Crystal; Symmetry; Case; Method; E_sol(Yb) [eV]; Enthalpy of solution of Yb at saturation [eV]; Yb solute misfit volume ΔV [Å^3]
NbRe intermetallic; Cmmm; Yb in dilute solid solution; DFT-r2SCAN; 1.34; 1.45; 2.9